Simulation summary

uncharged aqueous species [Ge(C₄H₅O₅)(OH)₃], tetrahedral, singlet, ligand bound by 1 alcohol O, protonated at carboxyl O ×2; ligand, in any protonation state: L-malate by ωB97M-V/SMD//B3LYP-D4 with no outer waters => intrinsic atomic orbital charge on Ge 1.75 e, intrinsic atomic orbital charge on the L-malate ligand -0.35 e, mean intrinsic atomic orbital charge per hydroxide ligand -0.47 e, intrinsic atomic orbital charge on the most positive H 0.440 e
gas-phase protolysis Cu(P(CH3)3)(acac) + HCl → Cu(P(CH3)3)Cl + Hacac, Hacac: acetylacetone (enol), acac: acetylacetonate by ωB97X-D3(BJ) => Cu-Cl distance (new bond in the first product) 2.11 Å, Cu-Cl Mayer bond order (new bond in the first product) 0.97, Hirshfeld charge on the Cu in the first product 0.21 e, H-O distance (new bond in the second product) 1.01 Å, H-O Mayer bond order (new bond in the second product) 0.86
clean W(110), surface W atom (bonded to 10 W, and to In of the adsorbate; level with the adsorbate-free surface's top heavy atom; one of 3 alike) beside the adsorbed product of the step InMe3 → InMe2* + Me*, surface coverage 0.88 nm⁻² by PBEsol ΔSCF on r2SCAN+rVV10 geometries (remark: its lab check passed, but had no case like this; the product may have lower forms) => core-level W 4f7/2 binding energy (from the Fermi level, calibrated to one measured line) 31.18 eV, core-level W 4f7/2 binding-energy shift (relative to the substrate's own line) -0.21 eV
step SiH₄* + F* → SiH₃* + HF* on Si-terminated NbSi₂(101̄2) at a pre-existing F coverage of 16.3 per nm², cell cross-section 1.53 nm^2 by harmonic transition-state theory on RPBE//rev-vdW-DF2 (remark: the surface itself rearranges; the layer rearranges into a higher form than its reference, and a lower one may exist; the layer has a lower arrangement that the search missed; may include a further rebuilding of the surface; only an estimate, as no saddle converged) => log10 of the backward rate constant in s⁻¹ (300 °C, per site at unit coverages) 4.6
non-crystalline In–Ga–Zn oxide with [In]:[Ga]:[Zn] = 1:4:1, Ga atom (with a share of the trapped electrons; neighbours O at 1.83, 1.90 and 1.91 Å; nearest metal In at 2.64 Å; 1.48 Å from the defect) at an O vacancy (charge 0; the missing O was bonded to 1 In, 1 Ga and 1 Zn; nearest metals Ga at 1.5 Å, In at 1.8 Å, Zn at 2.5 Å, Ga at 3.3 Å and Ga at 3.5 Å) by LAK on r2SCAN geometries (remark: such values missed their lab check; a learned potential made the glass) => quadrupole coupling C_Q of ⁷¹Ga -17.1 MHz, field-gradient asymmetry η 0.56
non-crystalline Ga-Zn oxide of metal composition Ga:Zn = 1:2, H atom (neighbours Ga at 1.63 Å (which has 4 O), Zn at 1.77 Å (3 O); nearest O at 2.75 and 2.84 Å; H at 2.15 Å) at an O vacancy holding two H (charge 0; as two H on metals; the missing O was bonded to 2 Ga and 1 Zn; nearest metals Zn at 1.7 Å, Ga at 2.3 Å, Ga at 2.3 Å, Zn at 3.4 Å and Ga at 3.4 Å) by HSE06 on r2SCAN geometries (remark: such values missed their lab check, which had only other elements; a learned potential made the glass) => quadrupole coupling C_Q of ²H 0.087 MHz, field-gradient asymmetry η 0.14
hydroxylated TiO₂ (anatase) (001), 4.7 terminal OH/nm^2, reaction OH* + MeOH → OMe* + H2O (surface group's replacement), periodic surface cell, 1.28 nm² by transition-state theory on ωB97M-V//r2SCAN+rVV10 (remark: not checked against measurements; the products lie above the transition state) => log10 of the rate of crossing the barrier in s⁻¹ (from the gas at 1 Torr, per free site, 200 °C) 4.3, log10 of the rate of crossing the barrier in s⁻¹ (from the gas at 1 Torr, per free site, 300 °C) 3.8, log10 of the rate of crossing the barrier in s⁻¹ (from the gas at 1 Torr, per free site, 400 °C) 3.5, log10 of the rate constant of crossing the barrier in s⁻¹ (from the adsorbed state, 100 °C) 7.9, log10 of the rate constant of crossing the barrier in s⁻¹ (from the adsorbed state, 200 °C) 9.0, log10 of the rate constant of crossing the barrier in s⁻¹ (from the adsorbed state, 300 °C) 9.6
Br-covered Ru(101̄0) at a coverage of 17.4 Br atoms/nm², starting from the clean surface, removal of one surface atom as RuBr3(g), 0.92 nm^2 surface supercell by r2SCAN+rVV10 (remark: not checked against measurements; a lower structure may exist; a rebuilt layer, which a real surface needn't reach; an upper bound; its electronic state is in doubt) => removal energy (at the easiest site found, with any ligands taken from the surface) 2.61 eV
substrate-free Hf₀.₅Zr₀.₅O₂ film with a thickness of 6 cation layers, cut parallel to the (001) plane of the polar Pca21 crystal, polar axis c, Hf and Zr in alternate planes, 1×2 cell, with 2 × (OH⁻ added on the positive face and H⁺ added on the negative face), doped with 1 Ta for Hf and 1 N for O per 53 Å² cell, dopants in the middle layers by r2SCAN+rVV10 (remark: not checked against measurements; sensitive to the arrangement of H; its sign can depend on which middle layer the dopants took) => change on doping in the vacuum-level step (polarization's positive face minus polarization's negative face) -0.06 eV
aqueous conversion of [GeCl(OH)(H2O)2] (seesaw, singlet) to [GeCl(OH)(H2O)] (trigonal pyramidal, singlet), any H2O consumed or released counted as liquid water by ωB97M-V/SMD//B3LYP-D4 with no outer waters (remark: not checked against measurements) => standard Gibbs energy change at 25 °C -14.2 kJ/mol
V_Si near the interface of coherently strained Si on Si₀.₇₅Ge₀.₂₅(001), 2.1 Å from the interface 1 plane, in Si₀.₇₅Ge₀.₂₅, coordinated to 4 Si by HSE06 (remark: one site in one model) => net spin moment (charge state 0) 0.00 μB, shortest distance across the vacancy, Si-Si (charge state 0) 2.95 Å
BaTiO₃ (perovskite, 8 f.u.) with Ti-for-Ba substitution (×1) and Ba vacancy (×1), most stable configuration found, stress-free, Pm symmetry, pseudocubic setting (a ≤ b ≤ c) by LDA (remark: the same calculation in r2SCAN+rVV10 missed its lab check; the cell is polar, so this may be a frozen ferroelectric's response) => soft-mode share of the ionic permittivity along c 0.17
aqueous cleavage of the Si-O bond of Si(SiH3)3-OH (a cluster model of silicon) by OH⁻, plus 3 explicit H2O, etchant conc. 1 M, proceeding associatively by LC-ωPBE-D3(BJ)/SMD//B3LYP-D4 (remark: this method missed its lab check; the change with temperature is unreliable) => log10 of the Eyring rate per bond in s⁻¹ (80 °C, 1 mol/L of etchant) 4.1
Mo (molybdenum) [Im3̄m], Sb solute atom at the (110) surface, (5 4 1̄) vicinal without reconstruction, 11.5 Å wide terraces separated by steps running along [11̄1], Sb–Sb spacing 8.1 Å parallel to the steps by PBEsol (remark: the same calculation in r2SCAN+rVV10 missed its lab check) => binding energy to the step (from its best terrace site to its best step site, positive if it gathers at steps) 0.49 eV, change in the step energy per length (on moving the Sb from the terrace to the step) -60 meV/Å, log10 of the ratio of its best step site's occupancy to its best terrace site's (dilute Boltzmann estimate at 25 °C) 8.2, log10 of the ratio of its best step site's occupancy to its best terrace site's (dilute Boltzmann estimate at 200 °C) 5.2, log10 of the ratio of its best step site's occupancy to its best terrace site's (dilute Boltzmann estimate at 400 °C) 3.6
H₂* → 2 H* on nickel/silicon-terminated NiSi(111) precovered with 6.9 chlorine atoms per square nanometre, cell cross-section 1.16 nm^2 by RPBE//rev-vdW-DF2 (remark: the layer rearranges into a higher form than its reference, and a lower one may exist; DFT didn't follow the whole path) => reverse activation barrier from the separately adsorbed products 0.54 eV
amorphous In-Ga-Zn oxide (In:Ga:Zn = 3:1:2), O atom (bonded to 1 In and 2 Ga; 2.56 Å from the defect) at an O vacancy (charge +2; the missing O was bonded to 4 In; nearest metals In at 2.3 Å, In at 2.4 Å, In at 2.5 Å, In at 2.6 Å and Ga at 3.5 Å) by r2SCAN (remark: not checked against measurements; a learned potential made the glass; without the cell's charged background, about 0.2 eV higher per unit of positive charge; with the core hole its sign may differ) => initial-state O 1s binding-energy shift (relative to its element's mean in the defect-free film) 0.74 eV, initial-state O 1s binding-energy shift (relative to the same atom without the defect) 0.62 eV
reaction Co(Me-amd)2* → Co(CH3NC(CH2)NCH3)(Me-amd)* + H* on Si-terminated CoSi2(111) precovered with 2.7 N(CH3)2 per nm², 1.49 nm² cell, Me-amd: N,N'-dimethylacetamidinate by harmonic transition-state theory on r2SCAN+rVV10//rev-vdW-DF2 (remark: the same calculation in rev-vdW-DF2 missed its lab check on clean surfaces' barriers; an adsorbed state may be short-lived; may be too fast, as any rise to the separated fragments isn't counted; may be bound too weakly, as this method favours another spin) => log10 of the forward rate constant in s⁻¹ (200 °C) 7.4, log10 of the forward rate constant in s⁻¹ (300 °C) 8.4, log10 of the forward rate constant in s⁻¹ (400 °C) 9.0
hexagonal lanthanum(III) oxide [P3̄m1], Cu-on-La substitution, total magnetic moment 1 μB for q = +1 and 0 μB for q = 0 by DD-r2SCAN (remark: it has rearranged away from the named sites; the same atoms are lower as another defect; the host also self-traps holes; such values missed their lab check) => vertical emission energy if radiative (hole capture at charge 0) 0.16 eV, vertical photoionization energy (hole release from charge +1) 2.40 eV
diamond cubic silicon [Fd3̄m], Al–Fe complex (Al_{Si}–Feᵢ), total magnetic moment 4 μB for q = +1 and 3 μB for q = 0 by DD-r2SCAN (remark: such values missed their lab check) => vertical emission energy if radiative (electron capture at charge +1) 0.90 eV, vertical photoionization energy (electron release from charge 0) 1.10 eV, vertical photoionization energy (hole release from charge +1) 0.25 eV
α-cristobalite SiO2(101) with 2.4 OSiMe3 and 2.4 OH per nm², band of the symmetric C-H stretch of CH3 bonded to Si (the lower in wavenumber of 2 such; one mode per cell) at the reacting site after the step O-H* + HfCl4 → O-HfCl3* + HCl, 1.6 nm² cell by rev-vdW-DF2 (remark: one of several forms of this termination; the product may have lower forms) => mean length of the stretching bonds 1.108 Å
monoclinic HfO2 [P21/c], Lu on Hf's site next to Ta on Hf's site, charge +1, spin 1/2, about C1 symmetry, nucleus: Hf with 7 O at 2.06 to 2.18 Å, 2.16 Å from the atom with the most spin by r2SCAN on HSE06 geometries (remark: the isotropic part lacks core polarization) => isotropic ¹⁷⁷Hf hyperfine coupling a -15.8 MHz, axial ¹⁷⁷Hf hyperfine coupling b (A∥ = a + 2b) -0.54 MHz
non-crystalline In–Ga–Zn oxide with [In]:[Ga]:[Zn] = 10:1:1, In atom (bonded to 6 O; 2.06 Å from the defect) at an O vacancy (charge +2; the missing O was bonded to 4 In; nearest metals In at 2.1 Å, In at 2.2 Å, In at 2.5 Å, In at 2.7 Å and In at 3.0 Å) by LAK on r2SCAN geometries (remark: such values missed their lab check, which had only other elements; a learned potential made the glass; includes a lasting rearrangement of the glass) => quadrupole coupling C_Q of ¹¹⁵In 121 MHz
clean GaAs(001)-c(4×4)β, strained by +3.0% in its plane, neutral Zn atom on Ga's site, 1.35 nm² cell by RPBE//r2SCAN+rVV10 (remark: r2SCAN+rVV10 missed its lab check; a carrier lies partly on the slab's underside; may include the trapping of the dopant's carrier) => segregation energy from the ninth atomic layer to the third atomic layer (negative if favourable) -0.25 eV, segregation energy from the ninth atomic layer to the fifth atomic layer (negative if favourable) -0.06 eV, segregation energy from the ninth atomic layer to the seventh atomic layer (negative if favourable) -0.01 eV
non-crystalline Ga-Zn oxide of metal composition Ga:Zn = 5:1, O atom (bonded to 3 Ga at 1.83 to 1.99 Å), quenched structure 4, no defects by LAK on r2SCAN geometries (remark: such values missed their lab check; a learned potential made the glass) => quadrupole coupling C_Q of ¹⁷O 5.15 MHz
bare Ag(111), ordered monolayer of the alcohol C4H10O (R-OH → RO* + ½ H2, R = butyl), 5.56 molecules per nm², 2 per cell by r2SCAN+rVV10 on rev-vdW-DF2 geometries (remark: this kind of calculation missed its lab check; such changes were mostly too negative) => change in work function on coating -0.58 eV
short-circuited TiN(111)/Al₀.₆₇Sc₀.₃₃N(0001)/TiN(111) capacitor with a wurtzite film and Ti-terminated electrodes, 8 cation planes thick, ordered alloy with zigzag chains of the minority cation, rock-salt TiN strained to the film, abrupt single-domain model, Pt replacing the metal in the electrode's first plane at the top interface, P pointing away from the top interface by PBEsol on r2SCAN+rVV10 geometries (remark: the same calculation in HSE06 missed its lab check; the electrode is strained by up to 5.6%; an electrode reconstructed) => electron barrier (interface that the polarization points away from) 1.41 eV, electron barrier (interface that the polarization points toward) 1.40 eV, hole barrier (interface that the polarization points away from) 1.42 eV, hole barrier (interface that the polarization points toward) 1.43 eV
H-terminated Ge(110) (one H per surface Ge atom), etch step (*Ge)(*GeH)Ge(OH)2 + H2O(g) + NH3(g) → (*Ge)Ge(OH)3 + *GeH2 + NH3(g) (H2O breaking the Ge-Ge chain bond, with NH3 as the proton's relay; once the site has reacted with 1 H2O), supercell cross-section 1.36 nm² by HSE06-D3(BJ)//r2SCAN+rVV10 (remark: not checked against measurements) => co-adsorption energy of both molecules before reaction (negative if bound) -0.93 eV, reaction energy (from the separated reactants to the separated products) 0.58 eV, reaction energy (from the separated reactants to the adsorbed products, before desorption) 0.37 eV, desorption energy of the gaseous product 0.21 eV
exchange reaction InHF₂(g) + AlH₃(g) → InH₂F(g) + AlH₂F(g) by ωB97X-D3(BJ) => In-H distance (new bond in the first product) 1.70 Å, In-H Mayer bond order (new bond in the first product) 0.95, Hirshfeld charge on the In in the first product 0.63 e, Al-F distance (new bond in the second product) 1.66 Å, Al-F Mayer bond order (new bond in the second product) 1.08, Hirshfeld charge on the Al in the second product 0.61 e
Mo₃Al [Pm3̄n], Zr-on-Al substitution, element-rich limits at μ_i = μ_i(pure element) or where a vacancy formation energy reaches zero, other compounds neglected by optB86b-vdW on r2SCAN geometries (remark: not checked against measurements) => solution energy (Mo-rich, Zr from bulk Zr) 0.96 eV, solution energy (Al-rich, Zr from bulk Zr) 1.87 eV
fluorinated ZnO(101̄0) (wurtzite) with F at 11.9 per nm², Cl atom (in Cl4Ta; bonded to Ta; one of 2 alike) of reacted TaCl5 (split into Cl4Ta (on F, O and Zn) and Cl (on Zn)), surface coverage 0.75 nm⁻² by HSE06 ΔSCF on r2SCAN+rVV10 geometries (remark: not checked against measurements; the surface is metastable, as it has a lower form; other products may be lower) => core-level Cl 2p3/2 binding-energy shift (relative to Cl bonded to Ta in gaseous TaCl5, a mean over 5 such atoms) -0.03 eV
α-aluminium oxide, As-on-O substitution, electrically neutral, paramagnetic with 1 unpaired e⁻ by HSE06 => distance from As to Al (the 2 nearest Al) 2.14 Å, stretching force constant between As and Al (the 2 nearest Al) 20.1 eV/Å², distance from As to Al (the 3rd to 4th nearest Al) 2.27 Å, stretching force constant between As and Al (the 3rd to 4th nearest Al) 10.9 eV/Å²
sinoite (disilicon dinitride oxide), Mn-on-Si substitution, total magnetic moment 2 μB for q = +1 and 3 μB for q = 0 by HSE06 (remark: such energies were too low in their lab check) => vertical emission energy if radiative (electron capture at charge +1) 4.55 eV, vertical photoionization energy (electron release from charge 0) 6.53 eV, vertical emission energy if radiative (hole capture at charge 0) 0.07 eV, vertical photoionization energy (hole release from charge +1) 2.04 eV